- unsupported (101) nanosheet comprising 5 cationic layers of t-Hf₀.₅Zr₀.₅O₂ (P42/nmc), indexed on a 3.6 × 3.6 × 5.2 Å cell, Hf and Zr in alternate planes, with 3 H2O taken up on each face per 45 Å² cell: LDA on r2SCAN+rVV10 geometries (remark: not checked against measurements; it may have no barrier to the lower form; sensitive to the arrangement of H; only metastable) absolute vacuum-level difference between the two surfaces 0.07 eV